crystal, space group, system, method, remark, result
YRhGe, "Pnma, #62", "(110) surface plane, slab thickness = 7.2 Å", HSE06, doubtful: it includes the strain energy of another functional's geometry, surface energy 1.73 J/m²
Mo2Ga2C, "P63/mmc, #194", -, HSE12s, -, density of states within about 0.4 eV of the Fermi level 0.330 states/eV per atom
Hf8Al, "I4/mmm, #139", "(001) surface plane, slab thickness = 6.4 Å", r2SCAN, -, mean distance to the nearest neighbour 2.963 Å; distance between the film's outermost nuclei 4.079 Å; shortest distance between two atoms 2.921 Å
fluorite-type PtSn2, "Fm-3m, #225", "Cr incorporated on the Pt sublattice, 1/8 substitution", LDA, doubtful, spin polarisation near the Fermi level -8.21 %